1. sphalerite (zinc sulphide), Mo atom occupying a Zn lattice site (Mo_Zn): r2SCAN with HSE06 band edges ZPL for capture of a valence-band hole (initial charge state 0) 2.08 eV, reorganization energy for hole capture by the q = 0 defect 0.42 eV, ⟨ħω⟩ (h⁺ capture, initial q = 0) 31 meV, lower bound on the Huang–Rhys factor S for hole capture in charge state 0 13.3, classical activation barrier to radiationless hole capture at a centre of charge 0 1.65 eV, luminescence band width at 300 K for capture of a hole by the defect with charge 0 0.37 eV
2. α-cristobalite SiO2(101) with 4.9 single silanols per nm², band of the bend of OH bonded to Si (one mode per cell) at the reacting site after the step O-HfCl3* + H2O → O-HfCl2(OH)* + HCl (earlier: HfCl4 binds at O-H and loses Cl as HCl), 1.6 nm² cell: PBEsol (remark: not checked against measurements; the product may have lower forms) absolute IR intensity A per cell (E-field perpendicular to the surface) 86 km/mol
3. uncoated wurtzite-phase ZnO (10-10), ordered monolayer of the alcohol C12H26O (R-OH → RO* + H*, R = dodecyl, H* on a surface anion), 2.98 molecules per square nanometre, with 1 in the computational cell: rev-vdW-DF2 (remark: this kind of calculation missed its lab check; such changes were mostly too negative) work function shift ΔΦ on coating (vacuum-level step, excluding band bending) -0.77 eV
4. the reaction 1.362 W(s) + CO(g) → 0.02128 W17O47(s) + WC(s): r2SCAN+rVV10//rev-vdW-DF2 (remark: not checked against measurements) reaction energy from total electronic energies -2.99 eV, Gibbs free energy of reaction at 200 °C and 1 bar partial pressure of each gas -2.07 eV, Gibbs free energy of reaction at 300 °C and 1 bar partial pressure of each gas -1.88 eV, Gibbs free energy of reaction at 400 °C and 1 bar partial pressure of each gas -1.69 eV